Calculated properties

| crystal | symmetry | case | method | result |
|---|---|---|---|---|
| LiMnBO3 | Cc, monoclinic | - | r²SCAN+U | E_form -2.39 eV per atom |
| La9Cu2S8 | R-3m, rhombohedral | - | r2SCAN | magnetization M 0.00 μB/atom |
| BaSc2ZrS6 | P312, trigonal | - | r²SCAN+rVV10 | volume per atom 26.8 Å3/atom |
| CsCoFeF7 | P4mm, tetragonal | - | r²SCAN+U | density ρ 4.06 g cm⁻³ |
| Ni3HgPbS2 | R-3m, rhombohedral | - | r2SCAN | magnetization M 0.00 μB/atom |
| Cs2ThCl6 | Fm-3m, cubic | - | r²SCAN+rVV10 | density ρ 3.94 g cm⁻³; E_hull (compound itself excluded from the hull) 17 meV/atom; E_coh 4.29 eV per atom |
| La(OH)3·H2O | Cm, monoclinic | - | r²SCAN+D4 | E_form -1.74 eV per atom |
| Ni2CrF6 | P42/mnm | - | r²SCAN+U | maximum altermagnetic spin splitting 0.10 eV; average altermagnetic spin splitting 0.038 eV; energy of the lowest non-altermagnetic order relative to the lowest altermagnetic order 2.6 meV per magnetic atom |
| LiRuO3 | R3c, rhombohedral | - | r²SCAN linear response, mean field | mean-field T_N from linear-response exchange constants 573 K |
| Li2BaMgN2 | P-4m2, tetragonal | - | r2SCAN | magnetization M 0.00 μB/atom |
| LuPdAu | I4mm, tetragonal | - | r2SCAN | density ρ 13.94 g cm⁻³; E_hull (compound itself excluded from the hull) 40 meV/atom; E_coh 4.85 eV per atom; electronic density of states at the Fermi level N(EF) 0.47 per eV per atom |
| ilmenite CoMnO3 | - | gap: own, wavelength: 589, thickness: 500 | r²SCAN+U | double refraction for 589 nm light 0.094 |